DFT results

| formula | space group | system | theory | remark | result |
|---|---|---|---|---|---|
| gas-phase DEA of GaH2(hmds) releasing the bis(trimethylsilyl)amide anion and neutral GaH2 | - | hmds: bis(trimethylsilyl)amido | PBE0-D3(BJ)//ωB97X-D3(BJ) | not checked against measurements | thermodynamic threshold (T = 0 K) 1.53 eV |
| α-cristobalite SiO2(101) with 4.9 single silanols per nm² | - | etch step H(g) → H (on the site's own Si), with the surface's Si-C parted (the first reaction of H• near the Si-O back bond of (*CH2)2(*O)SiF; CH2 in place of two of the site's O neighbours), 1.63 nm² cell | r2SCAN+rVV10 | - | product Si-H bond length (new bond) 1.47 angstrom |
| interstitial Cl in amorphous In-Ga-Zn-O with an In:Ga:Zn atomic ratio of 2:2:1 | - | at a site where it rests at charge -1 as a chloride ion, with Cl bonded to In at 2.54 Å, Fermi level at the conduction band minimum, against ½Cl2 | r2SCAN | a learned potential made the glass; not checked against measurements; one site in one model; includes a lasting rearrangement of the glass | defect formation energy E^f[X^q] for q = -1 -1.59 eV |
| isolated Co adatom on Ta(110) with 25% W in the top layer | - | - | transition-state theory on RPBE with r2SCAN+rVV10's prefactor | not checked against measurements; functionals disagree on its spin; the added element's arrangement is assumed | single-path hopping rate in the most favorable direction at 25 °C 0.26 s⁻¹; single-path hopping rate in the most favorable direction at 100 °C 110 s⁻¹; single-path hopping rate in the most favorable direction at 250 °C 110000 s⁻¹; single-path hopping rate in the most favorable direction at 400 °C 4.9e+06 s⁻¹ |
| cubic BN | - | Mg–C defect pair (Mg_B–C_B), in its lowest form at each charge | DD-r2SCAN | not checked against measurements | lowest eigenvalue of the elastic dipole tensor in charge state -2, with the Fermi level at the VBM (positive for lattice expansion) 23.8 eV; intermediate principal value of the force dipole tensor (elastic dipole, positive for dilation of the crystal) in the -2 charge state, E_F at the valence band top 32.5 eV; P_max(q = -2, E_F = E_VBM), largest eigenvalue of the elastic dipole tensor (positive = expansion) 50.9 eV |
| SiO2/Si3N4 | - | N vacancy with added Cl (charge +2; 1.9 Å into the amorphous SiO2 from the interface; nearest its centre are Cl at 0.0 Å, Si at 2.1 Å and Si at 2.2 Å) in a stack | PBEsol on HSE06 geometries | atoms' shifts narrowly missed their lab check; one small model of the interface; atoms move off their sites | initial-state O 1s BE with the defect minus that without it, for one atom 2.9 Å from the defect center 1.45 eV; defect-induced O 1s BE shift without final-state effects (one atom 3.1 Å from the defect center, lower signed value of the 2 site types there) 0.89 eV; defect-induced O 1s core-level binding energy shift (initial-state approximation, single atom at 3.1 Å from the defect centre, higher-valued of 2 groups there) 1.16 eV; defect-induced N 1s BE shift without final-state effects (one atom 3.2 Å from the defect center, lower signed value of the 2 site types there) 1.67 eV; defect-induced N 1s core-level binding energy shift (initial-state approximation, single atom at 3.2 Å from the defect centre, higher-valued of 2 groups there) 1.85 eV; initial-state N 1s BE with the defect minus that without it, for one atom 3.3 Å from the defect center 1.50 eV |
| amorphous In-Ga-Zn oxide (In:Ga:Zn = 2:1:3) | - | O atom (bonded to 1 In and 2 Zn at 1.88 to 2.14 Å), defect-free, quenched sample 3 | HSE06 on r2SCAN geometries | such values missed their lab check; a learned potential made the glass | oxygen-17 quadrupolar coupling C_Q 4.61 MHz |
| CH3 adsorbed on Si-terminated PtSi(011) (axes b < a < c) precovered with 3.8 CH2CHCH2 per nm² | - | 1.58 nm² cell | RPBE//rev-vdW-DF2 | the same calculation in rev-vdW-DF2 missed its lab check on clean surfaces | adsorption energy E_ads (negative = bound) -2.25 eV; E_ads − E_ads(clean surface), positive if weaker 0.40 eV |
| cleavage reaction H2O2(a) → 2 OH(a) on the CH2CHCH2-covered Mo(110) facet (2.7 CH2CHCH2 per square nanometre) | - | 1.12 nm² cell | harmonic transition-state theory on RPBE//rev-vdW-DF2 | no saddle, as the path falls straight to the products; may be too fast, as any rise to the separated fragments isn't counted; a reactant or product has no intact minimum | log10 of the backward rate constant in site⁻¹ s⁻¹ at 300 °C and unit coverages -26.9 |
| N(ads) on Ir(111) with 1.9 C5H4Et(ads) per nm² already present | - | 1.61 nm² cell | optB88-vdW//rev-vdW-DF2 | the same calculation in rev-vdW-DF2 missed its lab check on clean surfaces; the clean surface's cell may differ in width | E_ads − E_ads(clean surface), positive if weaker 0.10 eV |
| amorphous gallium zinc oxide with an atomic Ga:Zn ratio of 1:2 | - | Zn atom (bonded to 3 O and 1 H; to 4 O without the defect; 1.65 Å from the defect) at an O vacancy holding one H (charge -1; as H on metal; the missing O was bonded to 1 Ga and 3 Zn; nearest metals Ga at 1.7 Å, Zn at 1.9 Å, Zn at 2.1 Å, Zn at 2.3 Å and Ga at 3.5 Å) | HSE06 on r2SCAN geometries | such values missed their lab check; a learned potential made the glass; metals trap two of the electrons, and in HSE06 such forms are almost never as stable as charge +1 | nuclear quadrupole coupling constant C_Q of ⁶⁷Zn 14.4 MHz |
| O-site vacancy in 2:1 Sn:Zn amorphous oxide (cation atomic ratio) | - | mean over sites | HSE06 (relaxed in HSE06) | a learned potential made the glass; not checked against measurements; the RPA puts such levels lower in energy; some of its traps are shallow in r2SCAN, and may ionise in a larger cell | (+2/0) transition level below the conduction band -0.37 eV; E_CBM − ε(+2/0), with any energy-lowering hop made in each charge state -0.56 eV; +2/0 thermodynamic charge-state transition level below the conduction band minimum, one site for both charges -0.08 eV |
| HfO2 | Pca21 | substitutional W impurity at the Hf site, net spin 1 μB at charge -5 and 0 μB at charge -6 | HSE06 | one charge is never the lowest (negative U); the same atoms are lower as another defect; an unsure charge correction; such values missed their lab check | reorganisation energy λ for q = -5, starting at the q = -6 equilibrium geometry 1.13 eV; S_HR in charge state -5, from the geometry of charge state -6 55; effective phonon energy ħΩ in charge state -5, along the -5/-6 configuration coordinate 16 meV; reorganisation energy λ for q = -6, starting at the q = -5 equilibrium geometry 1.15 eV; S_HR in charge state -6, from the geometry of charge state -5 40; effective phonon energy ħΩ in charge state -6, along the -5/-6 configuration coordinate 23 meV |
| hexagonal La2O3 | - | substitutional Mn impurity at the La site, charge 0, spin 2, about C1 symmetry, nucleus: La with 7 O at 2.35 to 2.73 Å, 3.38 Å from the atom with the most spin, mean of 2 alike | HSE06 | hardly checked against measurements for such a metal; the isotropic part lacks core polarization | principal ¹³⁹La hyperfine coupling of smallest magnitude 3.31 MHz; intermediate-magnitude principal value of the ¹³⁹La hyperfine tensor 3.79 MHz; principal ¹³⁹La hyperfine coupling of largest magnitude 5.12 MHz |
| fourth transition state in the aqueous cleavage of the Sn-O bond of SnF3-OSi(OH)3 (a cluster model of a silicate of Sn) by HF2⁻ | - | 3 further explicit waters, etchant at 1 mol/L, a path on which the metal first binds the new group; at this point: Sn-O breaks | B3LYP-D4/C-PCM | - | distance between the central Sn and the leaving O 2.670 angstrom; imaginary frequency (absolute value) 64 1/cm |
| solid BaF2 | Fm-3m | etch reaction BaF2(s) + 2 PMe3(g) → BaF2(PMe3)2(g) | HSE06-D3(BJ)//r2SCAN+rVV10 | only r2SCAN+rVV10 has a lab check's verdict | overall reaction energy per removed atom 2.79 eV |
| β-Si3N4(10-10) with NH2 and NH coverages of 4.5 and 4.5 nm⁻² | - | band of the bend of NH bonded to two Si (mixed with the rock of CH3 bonded to N; 2 modes per cell) at the reacting site after the step N-H* + Hf(NMe2)4 → N-Hf(NMe2)3* + HNMe2, 1.3 nm² cell | rev-vdW-DF2 | such values missed their lab check in r2SCAN+rVV10; the product may have lower forms | intensity-weighted band center in the harmonic approximation 1124 1/cm |
| Pd at the coincidence interface of Ir(111) with O-terminated α-quartz SiO2(0001) | - | substituting on the most compressed Ir site, one solute atom per 0.83 nm², matched at 13:4 surface cells, rotated by 13.9°, SiO2 strained by -0.4% and -0.4% | r2SCAN | not checked against measurements; an idealized interface, with no sites tried inside the SiO2; the partner has distorted | solute segregation energy, referenced to a substitutional site in bulk Ir (negative values favour segregation) 0.19 eV |
| an extra Y atom in hydrogenated amorphous carbon (a-C:H) with 36% H | - | charge +1, Fermi level at mid-gap, mean over cells' lowest sites | r2SCAN | not checked against measurements; the glass is a bond-switching model; an electronic state is unsure; the glass settled further in some cells | heat of solution relative to bulk Y -0.25 eV; solution energy relative to a free Y atom -4.36 eV |
| Ca-Hf co-doped h-BN-like AlN (8.33% Ca, 8.33% Hf of cation sites), constrained to be planar | - | clamped to the wurtzite phase's (0001) plane at +2% biaxial strain, one quasi-random Al40Ca4Hf4N48 cell | r2SCAN+rVV10 | not checked against measurements | a lattice parameter 3.267 angstrom; cell parameter c 4.437 angstrom |
| bare Si0.5Ge0.5(100), with buckled dimers (p(2×2)) | - | surface Si atom (bonded to 3 Ge, and to N of the adsorbate; 0.3 Å below the adsorbate-free surface's top heavy atom) beside intact adsorbed SiMe3(NHSiMe3), coverage 0.82 per nm² | r2SCAN+rVV10 | one random arrangement of the alloy | shortest Si-Ge bond distance 2.44 angstrom; length of the longest silicon–germanium bond 2.49 angstrom; distance from surface Si to the bonded N atom of the adsorbate 2.00 angstrom |
| LaAlO3 (amorphous) | - | reaction La-O + H2 → La-H + H-O of one molecule with one La-O bond, mean over 3 typical bonds | PBE0-D3(BJ) on r2SCAN+rVV10 geometries | the same calculation in r2SCAN+rVV10 missed its lab check on reaction energies; a learned potential made the glass; the search is unsure in glasses with a metal; at some sites the attacked bond doesn't fully break; at some sites it includes a lasting rearrangement of the glass | overall reaction energy from the free gas molecule and guest-free glass to the product (negative if downhill) 1.38 eV |
| wurtzite ZnO | P63mc | Ir on Zn's site, net spin 2 μB at charge +1 and 3 μB at charge 0 | r2SCAN | one charge would lose its carrier to a band; this method missed its lab check | (+1/0) donor level above the valence band 1.32 eV; (+1/0) donor level below the conduction band -0.06 eV |
| NH2OH + Ge(SiH3)4 → Ge(ONH2)(SiH3)3 + SiH4 (in water) | - | undissociated molecules at 1 mol/L in pure water, no explicit solvent | ωB97M-V/SMD//B3LYP-D4 | checked against only a few measurements | ΔG of reaction (25 °C) 20.2 kJ/mol; Δ_rE (electronic) 28.5 kJ/mol |
| Ti(CH3)Cl3···OH pre-reaction complex for gas-phase abstraction leading to Ti(CH2)Cl3 + H2O | - | doublet | ωB97X-D3(BJ) | - | ΔS with respect to the free reactants at 298 K and 1 bar -121.4 J/(mol K); Ti–O distance for the extra bond between the two reactants 1.76 angstrom; Mayer bond order of the extra titanium–oxygen bond connecting the two reactant fragments 1.17; sum of Hirshfeld atomic charges Σq over the fragment from reactant 1 0.12 e; integrated spin density on the atoms of reactant 1 1.00 |
| InAlP2 | P-4m2 | Cd on In's site | HSE06 | not checked against measurements | highest stable defect charge state 0.00 e; lower limit of the stable charge states -1 e |
| rutile GeO2 | P42/mnm | substitutional Ta impurity at the Ge site, net spin 0 μB at charge +1 and 1 μB at charge 0 | HSE06 | such values missed their lab check | full width at half maximum of the emission band at 0 K for hole capture at charge 0 0.56 eV |
| the gas-phase reaction Hf(CH3O)(MeCp)2(CH3) + HOSiH2OSiH2OH → Hf(OSiH2OSiH2OH)(MeCp)2(CH3) + CH3OH | - | path: proton relay through the neighboring OH; second reactant: a molecular model of a pair of neighbouring silanols; surface modeled: silica | ωB97M-V//ωB97X-D3(BJ) | - | Eckart κ(T) for the highest transition state at T = 100 °C 1; Eckart κ(T) for the highest transition state at T = 200 °C 1; Eckart κ(T) for the highest transition state at T = 300 °C 1; Eckart κ(T) for the highest transition state at T = 400 °C 1 |
| solid Zr(C13H14)(OMe)(Me) (C13H14 has SMILES CC(C)(c1ccc[cH-]1)c1ccc[cH-]1) | - | molecular crystal, space group P21/c, 4 formula units per primitive cell | rev-vdW-DF2 | this method missed its lab check on differences between like compounds; this functional's sublimation energies depend on the pseudopotentials | latent heat of sublimation at 298 K 105.8 kJ/mol |
| surface-mediated loss of the CH3CH(CH3)O ligand, Ti(CH3CH(CH3)O)* → Ti* + CH3CH(CH3)O*, on Si/Ti-terminated Ti5Si3(0001) | - | - | r2SCAN+rVV10//rev-vdW-DF2 | this method puts whole depositions too far uphill; run without spin, with rev-vdW-DF2's change with spin added; the program warned about an electronic state | reaction energy for separately adsorbed reactants and products -0.48 eV |
| amorphous indium zinc oxide with an atomic In:Zn ratio of 5:1 | - | O atom (bonded to 3 In and 1 Zn; 3.34 Å from the defect) at an O vacancy (charge +2; the missing O was bonded to 4 In; nearest metals In at 1.8 Å, In at 2.4 Å, In at 2.9 Å, In at 3.0 Å and Zn at 3.2 Å) | HSE06 on r2SCAN geometries | such values missed their lab check; a learned potential made the glass | oxygen-17 quadrupolar coupling C_Q 3.03 MHz |
| a single Sn adatom on Si(100)-(2×1), with one Cl on each dimer atom | - | - | transition-state theory on PBEsol with r2SCAN+rVV10's prefactor | the same calculation in r2SCAN+rVV10 missed its lab check on barriers; the adatom is metastable, as it's lower once it enters or rearranges the surface | single-path hopping rate in the most favorable direction at 25 °C 6.6e-05 s⁻¹; single-path hopping rate in the most favorable direction at 100 °C 0.13 s⁻¹; single-path hopping rate in the most favorable direction at 250 °C 700 s⁻¹; single-path hopping rate in the most favorable direction at 400 °C 84000 s⁻¹ |